First-principles data

DFT-PBEsol gives a (11-20)-oriented surface of Nb2TaHfC4 (R3m) (7.9 Å film) a computed bandgap energy of 0.0 eV.
SG4 gives Au6Ag5Cu (Immm) a computed bandgap energy of 0.0 eV.
r2SCAN+SOC predicts that a (001)-oriented surface of YLa4Se5 (I4/m) (6.0 Å film) has a computed bandgap energy of 0.0 eV.
hybrid DFT (HSE06) predicts that Mg3HfMn2N6 (C2/m) (remark: not the ground state) has a computed bandgap energy of 1.5 eV.
DFT (r2SCAN) gives CoAu5In2 (Pm) a computed bandgap energy of 0.0 eV.
DFT-PBEsol gives a (100)-oriented surface of Rh4Cr3Mo (I4/mmm) (9.3 Å film) (remark: not the ground state; doubtful) a computed bandgap energy of 0.0 eV.
DFT-PBEsol predicts that a (10-10)-oriented surface of Sn2Ga3AgCa3 (P-62m) (6.3 Å film) has a computed bandgap energy of 0.0 eV.
hybrid DFT (HSE06) gives a (100) film of CaPdNiP2 (about 8 Å thick) a computed bandgap energy of 0.0 eV.